DFT results

formula  space group  method  result
rhombohedral As2 Ba1 O11 Ta2  R32  DFT-r2SCAN  mass per unit volume 6.16 g/cm3; E_hull (compound itself excluded from the hull) 20 meV per atom; E_coh 5.87 eV atom⁻¹
cubic Pd1 Pt1 Sr2  Fm-3m  DFT-PBE  average volume per atom 25.4 Å³ per atom